low quartz (SiO2), Li_i diffusion, path: the lowest for long-range travel along one line, charge +1 by r2SCAN (remark: not checked against measurements) → migration barrier 0.13 eV, migration volume (positive if pressure raises the barrier) -0.3 Å³, slope of the migration barrier with tensile biaxial strain in the (001) plane -5 meV/%, slope of the migration barrier with tensile strain under uniaxial stress along [100] (minimum over orientations) -10 meV/%, slope of the migration barrier with tensile strain under uniaxial stress along [100] (maximum over orientations) 14 meV/%
the reaction AlHBr* → AlH* + Br* on Mo(110) by optB88-vdW//rev-vdW-DF2 (remark: this method puts whole depositions too far uphill; a bond is so stretched that an adsorbate may be little more than its pieces) → reaction energy (each species adsorbed separately) -0.35 eV
the reaction HCHO* → HCO* + H* on Ru(10-15) by harmonic transition-state theory on r²SCAN+rVV10//rev-vdW-DF2 (remark: the same calculation in rev-vdW-DF2 missed its lab check on barriers) → log10 of the forward rate constant in s⁻¹ (200 °C) 12.1, log10 of the forward rate constant in s⁻¹ (300 °C) 12.3, log10 of the forward rate constant in s⁻¹ (400 °C) 12.4, log10 of the backward rate constant in s⁻¹ (300 °C, per site at unit coverages) 5.5, log10 of the reaction probability per collision from the gas (300 °C) 0.0
a-InGaZnO4 (cooling rate 3 K/ps), H on metal at an O vacancy holding two H (charge +2) by r2SCAN (remark: such values missed their lab check, which had only other elements; a learned potential made the glass; some sites include a lasting rearrangement of the glass) → size of the quadrupole coupling C_Q of ²H (mean over 7 sites) 0.063 MHz, size of the quadrupole coupling C_Q of ²H (lowest of 7 sites) 0.050 MHz, size of the quadrupole coupling C_Q of ²H (highest of 7 sites) 0.079 MHz, scatter (1σ) of the size of the quadrupole coupling C_Q of ²H (over 7 sites) 0.011 MHz
a-In–Ga–Zn–O with cation ratio In:Ga:Zn = 2:1:3, O atom (bonded to 3 In and 1 Zn; 3.22 Å from the defect) at an O vacancy (charge 0; the missing O was bonded to 1 In and 2 Zn; nearest metals In at 1.2 Å, Zn at 2.3 Å, Zn at 2.4 Å, In at 3.0 Å and Zn at 3.1 Å) by r2SCAN (remark: not checked against measurements; a learned potential made the glass; includes a lasting rearrangement of the glass; with the core hole its sign may differ) → initial-state O 1s binding-energy shift (relative to its element's mean in the defect-free film) 0.20 eV, initial-state O 1s binding-energy shift (relative to the same atom without the defect) 0.31 eV
CH3NCH2(a) → CH3NCH(a) + H(a) on the Co(0001) facet by rev-vdW-DF2 (remark: this method missed its lab check) → activation barrier from the adsorbed reactant 0.17 eV, energy of the transition state relative to the gas-phase reactant -1.32 eV
amorphous Al2O3 with 7.2 OH per nm², reaction OH* + aniline → NHPh* + H2O, 1.11 nm² cell by r²SCAN+rVV10 (remark: not checked against measurements; one patch of a glass that a learned potential made; the slab has a lower form) → reaction energy (from the separated reactants to the adsorbed products) -0.33 eV, reaction energy (from the separated reactants to the separated products) 0.28 eV, desorption energy of the gaseous product 0.61 eV
host-network oxygen near the interface of a-InGa3Zn2O8 covered by a-HfO2, 2.0 Å into the amorphous HfO2 from interface 2, total charge +1, reaction: O-H → H on another O, sought towards the channel's middle by r2SCAN (remark: one path at one site in one model; only H's modes are counted; not checked against measurements) → zero-point correction to the forward barrier (with hydrogen) -0.077 eV, zero-point correction to the forward barrier (with deuterium) -0.055 eV, zero-point correction to the reverse barrier (with hydrogen) -0.135 eV, zero-point correction to the reverse barrier (with deuterium) -0.096 eV, zero-point correction to the reaction energy (with hydrogen) 0.058 eV, zero-point correction to the reaction energy (with deuterium) 0.041 eV
BPSG (Si28B6P4O75 model, Si:B:P = 14:3:2), one CO molecule by r²SCAN+rVV10 (remark: not checked against measurements; the glass is a bond-switching model; in some cells what the saddle joins is unconfirmed, or the top is approximate, as no saddle converged) → barrier to permeation (highest point of the easiest path through the glass, relative to the free gas, median over 5 cells) 0.69 eV, barrier to permeation with zero-point energy (highest point of the easiest path through the glass, relative to the free gas, median over 5 cells) 0.74 eV, barrier to diffusion (highest point of the easiest path through the glass, relative to the lowest site, median over 5 cells) 0.94 eV, barrier to diffusion with zero-point energy (highest point of the easiest path through the glass, relative to the lowest site, median over 5 cells) 0.96 eV
free-standing (001) slab of monoclinic (P21/c) ZrO2 with 2 cation layers, uncapped, lattice free to relax in plane, pre-relaxation areas by r²SCAN+rVV10 (remark: not checked against measurements; the film left that phase as it relaxed, and what it became depends on the search) → mean cation Bader charge in cation layer 1 (counted from the surface, mean of both faces) 2.61 e
GaAl7N8 (Cm), Cd on Ga's site, an ordered alloy by DD-RSH-CAM (remark: a lower state may be missing; this method missed its lab check) → transition level above valence band (+1/0) 0.95 eV, transition level below conduction band (+1/0) 5.04 eV, transition level above valence band (0/-1) 1.54 eV, transition level below conduction band (0/-1) 4.45 eV
MFM capacitor at V = 0 (film: Pca21 ZrO2 (001), both electrodes: TaC (111) with C termination), 8 cation planes thick, rock-salt TaC strained to fit the film, abrupt single-domain model, polarization counted from cubic fluorite, at the interface that the polarization points away from by r²SCAN+rVV10 (remark: not checked against measurements; an electrode reconstructed) → areal density of contacts from the film's O to the electrode's C 5.0 per nm², shortest length of contacts from the film's O to the electrode's C 1.32 Å, mean length of contacts from the film's O to the electrode's C 1.35 Å, areal density of contacts from the film's O to the electrode's Ta 6.3 per nm², shortest length of contacts from the film's O to the electrode's Ta 2.14 Å, mean length of contacts from the film's O to the electrode's Ta 2.23 Å
Al5Mo (R-3c), interstitial Al by r²SCAN + defect scattering theory (remark: not checked against measurements; a host atom left its site as it relaxed; may depend on the cell's size; another form has nearly the same energy; may not be converged with the cell's size) → residual resistivity in the dilute limit (averaged over directions) 22.1 μΩ cm per at.%, residual resistivity in the dilute limit (along a) 21.3 μΩ cm per at.%, residual resistivity in the dilute limit (along c) 23.7 μΩ cm per at.%
NbSi2 (P6222), Nb_i by r2SCAN (remark: this method missed its lab check on diffusion in compounds) → migration barrier (along c) 1.05 eV, activation energy of diffusion, formation plus migration (along c, stoichiometric crystal at 300 °C) 6.92 eV
a 3-atom Co cluster on bare TaC(100), lowest flat-lying form by r²SCAN+rVV10 (remark: its magnetic state differs between methods) → shortest Co-Co distance within the cluster 2.35 Å, shortest distance to a surface C atom 1.82 Å, net Bader charge on the cluster 0.01 e, net Hirshfeld spin moment on the cluster 5.6 μB, adhesion energy against the free cluster frozen in this shape (positive if bound) 7.54 eV
Mg-doped layered hexagonal ZnO (33.3% of cation sites, layers held flat), fully relaxed, single Zn32Mg16O48 SQS by HSE06 on r²SCAN+rVV10 geometries (remark: not checked against measurements) → energy relative to the wurtzite phase 67.4 meV per formula unit
HfIrSn (P-62m), r2SCAN structure by LAK → ballistic conductance per area (across the (0001) plane) 0.399 ×10¹⁵ S/m², ballistic conductance per area (across the (10-10) plane) 0.0514 ×10¹⁵ S/m², ballistic conductance per area (across the (11-20) plane) 0.0515 ×10¹⁵ S/m², ballistic conductance per area (across the (10-11) plane) 0.345 ×10¹⁵ S/m²
monoclinic HfO2, In_i diffusion, path: the lowest for long-range travel within one plane, charge +1 by r2SCAN (remark: a rival form or path lies close; not checked against measurements) → migration barrier at a hydrostatic volume change of -1.5% 2.251 eV, migration barrier at a hydrostatic volume change of +1.5% 2.053 eV, migration barrier at -2% biaxial strain in the (001) plane 2.461 eV, migration barrier at +2% biaxial strain in the (001) plane 1.809 eV, migration barrier at -1% strain under uniaxial stress along [100] 2.228 eV, migration barrier at +1% strain under uniaxial stress along [100] 2.104 eV
CNH* → NH* + C* on Co/Si-terminated CoSi(100) by RPBE//rev-vdW-DF2 → activation barrier from the adsorbed reactant 2.24 eV
rutile modification of TiO2, (110) film at +0.5% biaxial strain, space group Imma, the ideal rutile cell's axes a ≤ b by LDA (remark: the same calculation in r2SCAN+rVV10 missed its lab check; its symmetry isn't settled; r2SCAN+rVV10 missed a lab check of how strain shifts anatase's soft mode; undoped rutile TiO2 comes out much too soft) → soft-mode frequency along a 103 cm-1, soft-mode frequency along b 103 cm-1, soft-mode frequency along c 73 cm-1, soft-mode share of the ionic permittivity along a 0.55, soft-mode share of the ionic permittivity along b 0.55, soft-mode share of the ionic permittivity along c 0.50
aqueous [ReO3F(OH)]⁻ ion, trigonal-bipyramidal coordination, total spin 0 by B3LYP-D4/C-PCM with 12 explicit outer waters → mean bond length from Re to F 2.121 Å, mean bond length from Re to oxo 1.725 Å, mean bond length from Re to hydroxide 1.894 Å, number of hydrogen bonds donated to the outer waters 1, number of hydrogen bonds accepted from the outer waters 5
B19 RhMo by PBEsol (remark: not checked against measurements; the lattice has imaginary phonons at 295 K in one or more functionals) → ballistic conductance per area (across the (111) plane) 1.26 ×10¹⁵ S/m², ballistic conductance per area (mean over all planes) 1.19 ×10¹⁵ S/m²
intralayer Ti interstitial in free-standing monolayer 1T-PtSe2 by dielectric-dependent range-separated hybrid r²SCAN (remark: such values missed their lab check) → transition level above valence band (0/-1) 2.23 eV, transition level below conduction band (0/-1) 0.25 eV, transition level relative to the vacuum level (0/-1) -4.22 eV
Si, Al_Si–C_i, lowest-energy structure taken separately for each charge by r2SCAN → lowest principal value of the elastic dipole (positive if it expands the crystal) (charge -1, Fermi level at the valence band top) -4.6 eV, middle principal value of the elastic dipole (positive if it expands the crystal) (charge -1, Fermi level at the valence band top) 7.5 eV, highest principal value of the elastic dipole (positive if it expands the crystal) (charge -1, Fermi level at the valence band top) 18.6 eV
Ca3Ni4Ga4 (I-43m), r2SCAN structure by r²SCAN with spin–orbit coupling + Boltzmann transport with a constant relaxation time (remark: the same calculation in r2SCAN missed its lab check on Hall coefficients for a constant mean free path) → ordinary weak-field Hall coefficient at 295 K (negative if electron-like) -2.66 ×10⁻¹⁰ m³/C
2×1 reconstruction of the clean Ge(001) surface, reaction GeH4(g) → GeH3* + H* (dissociative adsorption; GeH3 goes to the Ge atom and H to the Ga atom) at the two atoms of one dimer (bare Ge and bare Ga), slab model with a 2.56 nm² lateral cell by transition-state theory on rev-vdW-DF2//r²SCAN+rVV10 (remark: r2SCAN+rVV10 missed its lab check on barriers; a lower path may exist) → log10 of the rate of crossing the barrier in s⁻¹ (from the gas at 1 Torr, per free site, 300 °C) -1.9, log10 of the rate of crossing the barrier in s⁻¹ (from the gas at 1 Torr, per free site, 400 °C) -1.1, log10 of the rate of crossing the barrier in s⁻¹ (from the gas at 1 Torr, per free site, 500 °C) -0.5, log10 of the rate constant of crossing the barrier in s⁻¹ (from the adsorbed state, 300 °C) 4.7, log10 of the rate constant of crossing the barrier in s⁻¹ (from the adsorbed state, 400 °C) 5.8, log10 of the rate constant of crossing the barrier in s⁻¹ (from the adsorbed state, 500 °C) 6.6
oxygen monovacancy in the near-interface region of HfO2/SiO2 on (001) Si0.75Ge0.25 under Si-matched in-plane strain, 0.3 Å into the Si0.75Ge0.25 from interface 1, the upper (001) face of Si0.75Ge0.25 against SiO2, total charge 0, reaction: Si-Si + H2O → Si-OH + H-Si by HSE06 (remark: one path at one site in one model; not checked against measurements) → energy of the initial state relative to the neutral site alone and H2O in the gas -1.45 eV, energy of the transition state relative to the neutral site alone and H2O in the gas 1.85 eV, energy of the final state relative to the neutral site alone and H2O in the gas 0.16 eV
bare Cu(111), reaction RuO4 → RuO3* + O* at a full inhibitor layer of ethanethiol (bound by EtSH → C2H5S* + ½ H2; 6.1 per nm²), less one molecule per cell,, 1.48 nm² cell by rev-vdW-DF2//r²SCAN+rVV10 (remark: not checked against measurements; from a constrained structure, not a true saddle) → transition-state energy (relative to the separated reactants) -1.42 eV, activation barrier (from the adsorbed state) 0.83 eV, shift of the transition-state energy by the inhibitor (inhibited less uninhibited surface, each at its best site) 0.37 eV
silicon at the Σ5 (210)[001] symmetric tilt grain boundary in fcc rhodium, A = 0.81 nm² per solute by PBEsol (remark: only its sign in r2SCAN was checked against measurements) → Rice-Wang change in the work of separation per solute atom (negative if embrittling) (solute at its most stable site on either fracture surface) -0.25 eV
a-In–Ga–Zn–O with cation ratio In:Ga:Zn = 3:1:2, In atom (with a share of the trapped electrons; neighbours O at 2.16, 2.23, 2.24, 2.31 and 2.34 Å; nearest metal In at 2.96 Å; 2.6 Å from the defect) at interstitial H (charge -1; as a hydroxyl; nearest metals Zn at 2.4 Å, Zn at 2.4 Å, In at 2.6 Å, In at 2.7 Å and In at 2.9 Å) by r2SCAN (remark: a learned potential made the glass; the structure isn't a minimum in HSE06; it may ionize in a larger cell; metals trap two of the electrons, and in HSE06 such forms are almost never as stable as charge +1; includes a lasting rearrangement of the glass) → gain of s electrons in the atom's sphere (relative to the same atom without the defect) 0.08
gas-phase dissociative ionization e⁻ + SiH(OEt)2 → SiH(OEt) + OEt⁺ (rearranged) + 2 e⁻ by CCSD(T)//ωB97X-D3(BJ) (remark: not checked against measurements) → thermochemical threshold energy at 0 K 9.64 eV
the reaction W(N(CH3)2)2* → W(CH3NCH2)(N(CH3)2)* + H* on Si-terminated tetragonal WSi2(112) by rev-vdW-DF2 → C-H distance in the transition state (breaking bond) 1.58 Å, magnitude of the transition state's imaginary frequency (rigid slab) 806 cm-1, net Bader charge on the adsorbate in the transition state -0.64 e, zero-point correction to the forward barrier -0.18 eV